Simulation summary

* bare TiC(100), reaction Ru(tmm)(CO)3 → C7H5O3Ru* + H* (by C-H scission; Ru(tmm)(CO)3 = tricarbonyl(trimethylenemethane)ruthenium), 1.21 nm² cell: RPBE//r2SCAN+rVV10 (remark: r2SCAN+rVV10 missed its lab check on barriers; a lower, reacted state exists) activation energy E_a referenced to the adsorbed state 1.80 eV
* clean Ru(0001), reaction Ir(MeCp)(chd) → Ir(chd)* + MeCp* (Ir(MeCp)(chd) = (1,3-cyclohexadiene)(methylcyclopentadienyl)iridium), 1.01 nm² surface unit cell, gas-phase pressure of 10 Pa: transition-state theory on rev-vdW-DF2//r2SCAN+rVV10 (remark: this method missed its lab check on sticking probabilities; a higher saddle may lie on the way; crowded by its periodic images) log10(k_−1/s⁻¹) for the reverse step at 250 °C 5.4, log10 of the probability of reaction per gas-surface collision at 250 °C 0.0
* bare Cu(111), reaction [C5H4N]* + Ru(PhEt)(Et-chd) → [C5H4N]Ru(PhEt)* + Et-chd (Ru(PhEt)(Et-chd) = (1-ethyl-1,4-cyclohexadiene)(ethylbenzene)ruthenium) at a full inhibitor layer of pyridine (bound by pyridine → C5H4N* + ½ H2; 4.7 per nm²), less one molecule per cell,, 1.48 nm² cell, gas at 10 Pa: transition-state theory on optB88-vdW//r2SCAN+rVV10 (remark: not checked against measurements; from a constrained structure, not a true saddle; with estimated vibrations) activation energy for reaction out of the adsorbed state from the Arrhenius equation at 250 °C 2.74 eV, log10 of the forward rate constant from the adsorbed state (s⁻¹) at 250 °C -10.5, log10 of the probability of reaction per gas-surface collision at 250 °C -19.6
* amorphous MoO3 with 4.1 OH per nm² (a model of molybdenum's native oxide), carrying the product of Ru(dmbd)(CO)3 → Ru(dmbd)(CO)2* + CO, H2 adsorbed, supercell area of 1.46 nm²: rev-vdW-DF2//r2SCAN+rVV10 (remark: not checked against measurements; one patch of a glass that a learned potential made; the precursor's own reaction is doubtful) molecular adsorption energy (negative if bound) 0.15 eV
* a-Al₂O₃ (7.2 OH/nm²), reaction O-[C3H9Si]* + InMe3 → O-InMe2* + [C3H9Si]Me (InMe3 = trimethylindium) at a full inhibitor layer of (dimethylamino)trimethylsilane (bound by SiMe3(NMe2) + H* → SiC3H9* + C2H7N; 2.7 per nm²), less one molecule per cell,, supercell area of 1.11 nm²: r2SCAN+rVV10 (remark: one patch of a glass that a learned potential made; the slab has a lower form) Bader charge on the reacting O atom in the transition state -1.66 e, Bader charge on the reacting Si atom in the transition state 2.99 e, Bader charge on the reacting In atom in the transition state 1.39 e, Bader charge on the reacting C atom in the transition state -0.26 e
* bare Pt(111), MoCl5 adsorbed on a full inhibitor layer of pyridine (bound by pyridine → C5H4N* + ½ H2; 4.2 per nm²), 1.67 nm² cell: r2SCAN+rVV10 (remark: the adsorbed precursor is ionized, so this holds only at about one per cell) smallest separation between an Cl atom of the molecule and an H atom of an inhibitor 2.49 Å, precursor Mo height relative to the top of the undisturbed layer (highest heavy atom) 2.3 Å, Bader charge of the adsorbate -0.90 e
* clean Mo(110), dicarbonyl(methylcyclopentadienyl)(nitrosyl)molybdenum adsorbed, supercell area of 1.12 nm²: r2SCAN+rVV10 (remark: a bond of the adsorbed molecule is much longer than in the gas) minimum distance between molybdenum atoms of the molecule and surface molybdenum atoms 2.80 Å
* a-Si₃N₄ surface bearing 4.3 NH₂ groups and 4.3 NH groups per nm², reaction N-H* + HfCp(NMe2)3 → N-Hf(C5H5)(NMe2)2* + HNMe2 (HfCp(NMe2)3 = (cyclopentadienyl)tris(dimethylamido)hafnium) at a full inhibitor layer of octylphosphonic acid (bound by OctPO3H2 + NH2* → PC8H18O3* + NH3; 4.3 per nm²), 1.16 nm² surface unit cell, gas-phase pressure of 10 Pa: transition-state theory on HSE06-D3(BJ)//r2SCAN+rVV10 (remark: not checked against measurements; from a constrained structure, not a true saddle; its edge-sharing tetrahedra may be unusually reactive; one patch of a glass that a learned potential made; other bonds change too; the final products' energy is unknown; the slab has a lower form; with estimated vibrations) log10 of the net rate per site in s⁻¹ at 150 °C, ignoring competing reactions -173.1, log10 of the net rate per site in s⁻¹ at 250 °C, ignoring competing reactions -140.9, log10 of the net rate per site in s⁻¹ at 350 °C, ignoring competing reactions -118.9
* hydroxylated wz-ZnO(0001) slab with a bridging OH surface density of 5.6 nm⁻², reaction [C4H9S]* + HfCl4 → Cl* + [C4H9S]HfCl3 at a full inhibitor layer of butanethiol (bound by BuSH + OH* → C4H9S* + H2O; 5.5 per nm²), less one molecule per cell,, supercell area of 1.44 nm²: r2SCAN+rVV10 (remark: not checked against measurements; other bonds change too; the polar slab has an unscreened field) reaction energy from the separated reactants to the separated products 1.27 eV
* a-HfO₂ (6.7 OH/nm²), reaction O-[C3H9Si]* + HfCpCl3 → O-Hf(C5H5)Cl2* + [C3H9Si]Cl (HfCpCl3 = trichloro(cyclopentadienyl)hafnium) at a full inhibitor layer of (dimethylamino)trimethylsilane (bound by SiMe3(NMe2) + H* → SiC3H9* + C2H7N; 2.5 per nm²), supercell area of 1.19 nm²: r2SCAN+rVV10 (remark: not checked against measurements; one patch of a glass that a learned potential made) transition-state energy relative to the separated reactants 1.65 eV, activation energy E_a referenced to the adsorbed state 2.40 eV, final-state energy with products adsorbed, relative to reactants at infinite separation -0.45 eV, reaction energy from the separated reactants to the separated products 0.08 eV
* clean TiN(100) surface, tricarbonyl(trimethylenemethane)ruthenium adsorbed on a full inhibitor layer of iodoethane (bound by EtI → C2H5* + I*; 1.7 per nm²), less one molecule per cell,, supercell area of 1.78 nm²: r2SCAN+rVV10 (remark: not checked against measurements; a better pose may have been missed; its electronic state is in doubt) molecular adsorption energy (negative if bound) -1.16 eV
* a-SiO₂ (4.1 OH/nm²), reaction O-H* + Mo(MeCp)(CO)2(NO) → O-Mo(CO)2(NO)* + MeCpH (Mo(MeCp)(CO)2(NO) = dicarbonyl(methylcyclopentadienyl)(nitrosyl)molybdenum) at a full inhibitor layer of bis(dimethylamino)dimethylsilane (bound by SiMe2(NMe2)2 + H* → SiC4H12N* + C2H7N; 2.1 per nm²), less one molecule per cell,, 1.45 nm² surface unit cell, gas-phase pressure of 10 Pa: transition-state theory on HSE06-D3(BJ)//r2SCAN+rVV10 (remark: not checked against measurements; one patch of a glass that a learned potential made; the reference layer relaxed to a lower form; the slab has a lower form; with estimated vibrations) k_B T² d ln k_des/dT for the gaseous product at 250 °C 0.98 eV, decadic logarithm of the rate constant for release of the gaseous product from the surface in s⁻¹ at 250 °C 8.2